Calculated properties

At the LC-ωPBE-D3(BJ)/SMD//B3LYP-D4 level, Si–O bond cleavage by aqueous HF2⁻ in the low-k organosilicate cluster model Si(CH3)(OH)2-OSi(OH)3 (3 further explicit waters, etchant at 1 mol/L, associative path) (remark: this method missed its lab check; the change with temperature is unreliable) shows a log10 of the Eyring rate per bond in s⁻¹ (80 °C, 1 mol/L of etchant) of 3.0.